Computed values

With DFT-LDA, we obtain for In₄Hf₂GeO₁₂ (space group P1, #1) (at the lattice parameters of In₄Hf₂SnO₁₂) a computed electronic band gap of 2.0 eV.